Simulation summary

Ge4 Ir1 (P3_121), Na substitutional on Ge (NaGe) (site 2 of 3), sublattice concentration 1/24 by PET-OMat-S (machine-learned potential) -> substitution energy 0.76 eV